r²SCAN+rVV10 run on NiTaTe2 (Pmna, orthorhombic), two-dimensional (2D) nanosheet, 1L nanosheet finished: DOS within ~0.2 eV of E_F = 0.505 states/eV per atom
r²SCAN+SOC run on B2Ca3PdPt6 (C2/m, monoclinic), neutral V(Ca) defect (20-fold site), cell size N_atoms = 36 finished: DOS within ~0.4 eV of E_F = 0.325 states/eV per atom
DFT (r2SCAN) run on Ge2HfO8Zr (Pm, monoclinic), Sb(Ge) defect (site 2 of 2), 1 out of 8 finished: cell parameter a = 4.645 Å, lattice parameter b = 3.104 Å, c-axis lattice parameter = 9.353 Å, doped-site bond distance d_avg, averaged over the 6 nearest neighbours = 2.057 Å, change in cell volume per atom = 2.206 %
DFT (r2SCAN) run on AgAl3Ni2 (P4/mmm, tetragonal) finished: cell parameter a = 2.871 Å, c-axis lattice parameter = 9.598 Å, volumetric mass density = 6.426 g cm⁻³, mean nearest-neighbor separation = 2.527 Å, shortest interatomic distance = 2.461 Å
r²SCAN+D3(BJ) run on cubic perovskite BaMoO3 (Pm-3m), Ca substituting for Mo, 1 in 8 (remark: doubtful) finished: substitutional energy = -2.47 eV
DFT-PBEsol run on BiBr6CdCs (P312, trigonal) finished: lowest ω_opt(Γ) (< 0 if imaginary) = 21.94 cm⁻¹
DFT-PBEsol run on B2Mg2Rh5V (P4/mbm, tetragonal) finished: DOS within ~0.4 eV of E_F = 0.394 states/eV per atom, spin polarisation in the vicinity of the Fermi level = 15.72 %, maximum atom-resolved spin moment = 0.427 μB
PBEsol+D3 run on AuClO (R-3, rhombohedral), H(O) defect, 1 out of 12 finished: total spin magnetic moment of the cell = 0.999 μB, maximum atom-resolved spin moment = 0.192 μB